DFT results

According to rVV10, V substituting for W (site 2 of 2) in TaNbW2Se8 [P3m1] (1 in 8) has a density of states N(E) averaged over approximately E_F ± 0.4 eV of 0.494 states/eV per atom.